Simulation summary

YAu2In [P63/mmc] was studied in r2SCAN, where its EFG tensor eigenvalue V_zz for Y equals -3.53 ×10²¹ V/m², its asymmetry parameter η of the Y EFG tensor equals 0.00, its EFG tensor eigenvalue V_zz for In equals 16.1 ×10²¹ V/m², its asymmetry parameter η of the In EFG tensor equals 0.00, its In NQCC (absolute value) equals 301 MHz and its highest pure quadrupole resonance frequency of indium equals 50.2 MHz.

GaCoLiF6 [P42nm] was studied in HSE06, where its maximum absolute local magnetic moment on Co (atomic-sphere integration) equals 2.66 μB.